Within LDA, AuAg3 (I4/mmm) (-1% biaxial strain in the (001) plane) is found to have a D(E) averaged from about 0.2 eV below to about 0.2 eV above EF of 0.266 states/eV per atom and a mean Fermi speed of 12.73 10⁵ m/s.
PdGeSe4 (P2/m) was studied in r2SCAN, where its D(E) averaged from about 0.2 eV below to about 0.2 eV above EF equals 0.119 states/eV per atom.